Simulation summary

Compound  Space group  Case  Functional  Remark  Result
gallium arsenide  F-43m, No. 216  ordered alloy with phosphorus at a site fraction x = 1/4 on the arsenic sublattice, neutral Ga4As3P supercell, space group P-43m, uniaxial tension along [111], all other stress components relaxed  DFT (r2SCAN)  -  volume change (at 1% tensile strain) 0.7 %; volume change (at 2.5% tensile strain) 1.7 %; volume change (at 5% tensile strain) 3.4 %; volume change (at 7.5% tensile strain) 5.4 %; volume change (at 10% tensile strain) 7.4 %; volume change (at 12.5% tensile strain) 9.6 %
molybdenum  Im-3m, No. 229  under uniaxial tension along [110], all other stress components relaxed  DFT (r2SCAN)  past the first instability in r2SCAN  volume change (at 22.5% tensile strain) 11.8 %; volume change (at 25% tensile strain) 13.4 %; volume change (at 27.5% tensile strain) 15.1 %; volume change (at 30% tensile strain) 16.7 %; volume change (at 32.5% tensile strain) 18.4 %; volume change (at 35% tensile strain) 20.1 %
rhodium metal  Fm-3m, No. 225  under (111)[-1-12] shear, all other stress components relaxed  DFT (r2SCAN)  -  volume change (at 21% shear strain) 2.6 %; volume change (at 24.5% shear strain) 3.4 %
gallium nitride  P63mc, No. 186  ordered alloy with silicon at a site fraction x = 1/8 on the nitrogen sublattice, wurtzite, charge-neutral Ga8N7Si supercell, space group P3m1, uniaxial tension along [0001], other stress components relaxed  DFT (r2SCAN)  -  volume change (at 1% tensile strain) 0.6 %; volume change (at 2.5% tensile strain) 1.5 %; volume change (at 5% tensile strain) 3.1 %; volume change (at 7.5% tensile strain) 4.9 %; volume change (at 8.8% tensile strain) 5.9 %; volume change (at 9.6% tensile strain) 6.5 %
silicon  Fd-3m, No. 227  under uniaxial tension along [210], all other stress components relaxed  DFT (r2SCAN)  -  volume change (at 1% tensile strain) 0.5 %; volume change (at 2.5% tensile strain) 1.4 %; volume change (at 5% tensile strain) 2.7 %; volume change (at 7.5% tensile strain) 4.1 %; volume change (at 10% tensile strain) 5.5 %; volume change (at 12.5% tensile strain) 6.7 %
aluminum  Fm-3m, No. 225  under hydrostatic tension  DFT (r2SCAN)  -  volume change (at 12% mean linear strain) 40.5 %; volume change (at 14% mean linear strain) 48.2 %; volume change (at 16% mean linear strain) 56.1 %
cobalt disilicide  Fm-3m, No. 225  cubic fluorite phase, isotropic in-plane tensile strain in (100), stress-free along the normal  DFT (r2SCAN)  past the first instability in r2SCAN  volume change (at 14% biaxial strain) 18.0 %; volume change (at 16% biaxial strain) 21.3 %; volume change (at 18% biaxial strain) 24.8 %; volume change (at 20% biaxial strain) 28.3 %; volume change (at 22% biaxial strain) 32.1 %; volume change (at 24% biaxial strain) 35.8 %
lithium tantalate  R3c, No. 161  LiNbO3-type crystal, [01-1-1] shear loading on (01-12), cell otherwise free to relax  DFT (r2SCAN)  -  volume change (at 14.9% shear strain) 1.8 %; volume change (at 15.8% shear strain) 2.1 %
silicon carbide  F-43m, No. 216  under (111)[11-2] shear, all other stress components relaxed  DFT (r2SCAN)  -  volume change (at 1.4% shear strain) 0.0 %; volume change (at 3.5% shear strain) 0.0 %; volume change (at 7% shear strain) -0.1 %; volume change (at 10.5% shear strain) -0.2 %; volume change (at 14% shear strain) -0.4 %; volume change (at 17.5% shear strain) -0.8 %
aluminum oxide  R-3c, No. 167  corundum structure, equibiaxial tensile strain in the (0001) plane, out-of-plane stress relaxed  DFT (r2SCAN)  past the first instability in r2SCAN  volume change (at 21% biaxial strain) 37.7 %; volume change (at 22% biaxial strain) 39.9 %
indium phosphide  F-43m, No. 216  compressed along the [100] axis, cell otherwise free to relax  DFT (r2SCAN)  -  volume change (at 12% compressive strain) -3.5 %; volume change (at 14% compressive strain) -4.1 %; volume change (at 16% compressive strain) -4.8 %; volume change (at 18% compressive strain) -5.6 %; volume change (at 20% compressive strain) -6.4 %; volume change (at 22% compressive strain) -7.2 %
BTO  P4mm, No. 99  tetragonal perovskite structure, in tension along [001], other stresses relaxed  DFT (r2SCAN)  in r2SCAN the structure is unstable, or nearly so, even before it's strained; the structure may change to another form before the highest stress  volume change (at 12.5% tensile strain) 7.2 %; volume change (at 15% tensile strain) 8.6 %; volume change (at 17.5% tensile strain) 9.9 %; volume change (at 20% tensile strain) 11.2 %; volume change (at 22.5% tensile strain) 12.5 %; volume change (at 25% tensile strain) 13.8 %
molybdenum disilicide  I4/mmm, No. 139  C11b phase, under uniaxial tensile stress along [111]  DFT (r2SCAN)  past the first instability in r2SCAN  volume change (at 12.5% tensile strain) 9.1 %; volume change (at 15% tensile strain) 10.9 %; volume change (at 16.3% tensile strain) 11.9 %; volume change (at 16.9% tensile strain) 12.3 %; volume change (at 17.5% tensile strain) 12.7 %; volume change (at 18.1% tensile strain) 13.2 %
tungsten  Im-3m, No. 229  (111) equi-biaxial tensile straining with free Poisson relaxation perpendicular to the plane  DFT (r2SCAN)  past the first instability in r2SCAN  volume change (at 24% biaxial strain) 38.9 %
boron nitride  P63/mmc, No. 194  layered hexagonal structure, in tension along [0001], other stresses relaxed  r2SCAN+rVV10  -  volume change (at 1% tensile strain) 1.0 %; volume change (at 2.5% tensile strain) 2.5 %; volume change (at 5% tensile strain) 5.0 %; volume change (at 7.5% tensile strain) 7.5 %; volume change (at 10% tensile strain) 10.0 %; volume change (at 12.5% tensile strain) 12.5 %
titanium disilicide  Fddd, No. 70  structure type C54, axis convention c > a > b, tensile axis [001], other σij = 0  DFT (r2SCAN)  past the first instability in r2SCAN  volume change (at 25% tensile strain) 17.2 %
iron  Im-3m, No. 229  under uniaxial tension along [111], all other stress components relaxed  DFT (PBEsol)  -  volume change (at 1% tensile strain) 0.5 %; volume change (at 2.5% tensile strain) 1.2 %; volume change (at 5% tensile strain) 2.4 %; volume change (at 7.5% tensile strain) 3.7 %; volume change (at 10% tensile strain) 4.9 %; volume change (at 12.5% tensile strain) 6.3 %
titanium nitride  Fm-3m, No. 225  compressed along the [110] axis, cell otherwise free to relax  DFT (r2SCAN)  past the first instability in r2SCAN  volume change (at 20% compressive strain) -10.6 %; volume change (at 22% compressive strain) -11.2 %; volume change (at 23% compressive strain) -11.2 %; volume change (at 23.5% compressive strain) -11.3 %; volume change (at 24% compressive strain) -11.1 %; volume change (at 25.1% compressive strain) -11.4 %
tantalum nitride  P-6m2, No. 187  WC-type phase, stretched in the [2-1-10] direction under uniaxial stress conditions  DFT (r2SCAN)  -  volume change (at 1% tensile strain) 0.6 %; volume change (at 2.5% tensile strain) 1.5 %; volume change (at 5% tensile strain) 3.0 %; volume change (at 7.5% tensile strain) 4.5 %; volume change (at 10% tensile strain) 6.0 %; volume change (at 12.5% tensile strain) 7.5 %
RuAl  Pm-3m  in shear on (110) along [1-11], other stresses relaxed  DFT (r2SCAN)  -  volume change (at 1.4% shear strain) 0.0 %; volume change (at 3.5% shear strain) 0.1 %; volume change (at 7% shear strain) 0.2 %; volume change (at 10.5% shear strain) 0.5 %; volume change (at 14% shear strain) 0.9 %; volume change (at 17.5% shear strain) 1.4 %
NiAl  Pm-3m  in tension along [100], other stresses relaxed  DFT (r2SCAN)  past the first instability in r2SCAN  volume change (at 55% tensile strain) 21.8 %; volume change (at 57.5% tensile strain) 23.5 %; volume change (at 60% tensile strain) 25.2 %; volume change (at 62.5% tensile strain) 26.9 %; volume change (at 65% tensile strain) 28.6 %; volume change (at 67.5% tensile strain) 30.3 %
Ge  Fd-3m  in tension along [111], other stresses relaxed  DFT (r2SCAN)  -  volume change (at 15% tensile strain) 12.3 %; volume change (at 17.5% tensile strain) 14.4 %; volume change (at 20% tensile strain) 16.5 %; volume change (at 22.5% tensile strain) 19.5 %
aluminum nitride  P63mc, No. 186  ordered alloy with tin at a site fraction x = 1/8 on the aluminum sublattice, wurtzite, charge-neutral Al7SnN8 supercell, space group P3m1, uniaxial tension along [0001], other stress components relaxed  DFT (r2SCAN)  run without spin, though a magnetic state lies lower at the highest stress  volume change (at 11.9% tensile strain) 8.4 %; volume change (at 12.5% tensile strain) 9.0 %
silicon nitride  P63/m, No. 176  β-Si3N4-type phase, compressive loading in the [0001] direction, remaining stresses relaxed to zero  DFT (r2SCAN)  past the peak, where the crystal may have given way; past the first instability in r2SCAN  volume change (at 26% compressive strain) -17.1 %
silica  P3121, No. 152  trigonal α-quartz lattice, stretched along [2-1-10], other strains unconstrained  DFT (r2SCAN)  -  volume change (at 30% tensile strain) 13.6 %; volume change (at 32.5% tensile strain) 14.4 %
Nb  Im-3m  in tension along [110], other stresses relaxed  DFT (r2SCAN)  the structure may change to another form before the highest stress; past the first instability in r2SCAN  volume change (at 15% tensile strain) 4.9 %; volume change (at 17.5% tensile strain) 6.3 %; volume change (at 20% tensile strain) 7.7 %; volume change (at 22.5% tensile strain) 9.3 %; volume change (at 25% tensile strain) 10.7 %; volume change (at 27.5% tensile strain) 12.3 %
carbon  Fd-3m, No. 227  under (111)[-1-12] shear, all other stress components relaxed  DFT (r2SCAN)  -  volume change (at 21% shear strain) 1.8 %; volume change (at 24.5% shear strain) 2.7 %; volume change (at 26.2% shear strain) 3.4 %; volume change (at 27.1% shear strain) 3.8 %; volume change (at 27.6% shear strain) 4.0 %
Ru  P63/mmc  under a constant hydrostatic tension of 2 GPa, in tension along [0001], other stresses relaxed, stress and strain counted from the hydrostatic state  DFT (r2SCAN)  past the first instability in r2SCAN  volume change (at 22.5% tensile strain) 13.9 %
ZrB2  P6/mmm  AlB2-type structure, in shear on (0001) along [1-100], other stresses relaxed  DFT (r2SCAN)  -  volume change (at 1.4% shear strain) 0.0 %; volume change (at 3.5% shear strain) 0.1 %; volume change (at 7% shear strain) 0.6 %; volume change (at 10.5% shear strain) 1.2 %; volume change (at 14% shear strain) 2.2 %; volume change (at 17.5% shear strain) 3.3 %
gallium(III) oxide  C2/m, No. 12  β-Ga2O3 structure type with b < c < a and β = 104°, under (010) biaxial tension, equal in-plane strains, zero out-of-plane normal stress  DFT (r2SCAN)  past the first instability in r2SCAN  volume change (at 8% biaxial strain) 12.7 %; volume change (at 8.5% biaxial strain) 13.6 %; volume change (at 9% biaxial strain) 14.5 %; volume change (at 10% biaxial strain) 16.4 %; volume change (at 11% biaxial strain) 18.5 %; volume change (at 12% biaxial strain) 20.7 %
IrO2  P42/mnm  rutile-type structure, in tension along [100], other stresses relaxed  DFT (r2SCAN)  run without spin, though a magnetic state lies lower at the highest stress  volume change (at 30% tensile strain) 2.9 %; volume change (at 32.5% tensile strain) 3.5 %; volume change (at 35% tensile strain) 4.0 %; volume change (at 37.5% tensile strain) 4.7 %
Ni  Fm-3m  in shear on (111) along [11-2], other stresses relaxed  DFT (PBEsol)  -  volume change (at 1.4% shear strain) 0.0 %; volume change (at 3.5% shear strain) 0.0 %; volume change (at 7% shear strain) 0.2 %; volume change (at 10.5% shear strain) 0.3 %; volume change (at 12.2% shear strain) 0.4 %; volume change (at 14% shear strain) 0.5 %